Simulation summary

orthorhombic MnFe$_3$B$_2$ in #42 was studied in r2SCAN, where its computed band gap equals 0.00 eV.
Ti7O9 in C2/m was studied in r2SCAN+U, where its maximum local magnetic moment equals 1.07 μ_B, its μ$_{0M}$ equals 0.00 T and its Fermi-level spin polarization magnitude equals 0.0 %.
V3Co5Ni4 in C2/m was studied in r2SCAN, where its heat of formation equals -0.12 eV/atom.
Within PBE, rhombohedral La$_2$PdTe$_3$ in #160 (no spin) is found to have a heat of formation of -1.28 eV/atom.
tetragonal RbAg$_2$As in #141 was studied in r2SCAN, where its heat of formation equals -0.18 eV/atom.
Within r2SCAN+rVV10, monoclinic KCoS$_2$ in #15 is found to have an average volume per atom of 23.0 Å3/atom.
Within r2SCAN, monoclinic NaHF(BF$_4$) in #7 is found to have an average volume per atom of 11.2 Å3/atom.
orthorhombic NaPbBiTe$_3$ in #44 was studied in r2SCAN+rVV10, where its net spin moment equals 0.00 μ_B/atom.
U2Mo3Si4 in P21/c was studied in PBEsol, fully quasi-harmonic, where its mean linear thermal expansion coefficient at 300 K (full QHA, PBEsol) equals 5.8 ppm/°C.
Rb2TeSe4 in C2/m was studied in r2SCAN+rVV10, where its static dielectric constant equals 14.3.
Within r2SCAN+rVV10, hexagonal K$_3$CuZn$_2$As$_3$ in #189 is found to have an average volume per atom of 25.4 Å3/atom.
rhombohedral InPF$_6$ in #166 was studied in r2SCAN, where its average volume per atom equals 14.8 Å3/atom.
cubic RaBaTh$_2$O$_6$ in #225 was studied in HSE06, where its average volume per atom equals 19.2 Å3/atom.
Within r2SCAN+U, monoclinic NaFeIO$_6$ in #5 is found to have an average volume per atom of 12.7 Å3/atom.
monoclinic Cs$_3$Fe$_2$I$_2$Cl$_7$ in #12 was studied in r2SCAN+U+rVV10, where its average volume per atom equals 31.4 Å3/atom.
orthorhombic Ta$_4$B$_3$C in #63 was studied in PBE, where its calculated density equals 13.99 g/cm3, its energy above the convex hull of competing phases equals 35 meV atom⁻¹, its E$_{coh}$ equals 8.12 eV/atom and its density of states at the Fermi level equals 0.39 per eV per atom.